With r2SCAN+D3(BJ), we obtain for CaAgTeBr in R-3m, rhombohedral a hole effective mass (harmonic mean over directions) of 0.562 m_0. With OFR2, we obtain for NaTe in P63/mmc, hexagonal (at 0.5 GPa) a near-Fermi-level density of states (DOS, window half-width ≈ 0.4 eV) of 0.417 states/eV per atom. Calculations on HfW2CrN2 in P4mm, tetragonal with GGA-PBEsol yield a near-Fermi-level density of states (DOS, window half-width ≈ 0.2 eV) of 0.351 states/eV per atom. Calculations on SrZnBiF in P4/nmm, tetragonal with r²SCAN yield a formation enthalpy of -1.9 eV per atom.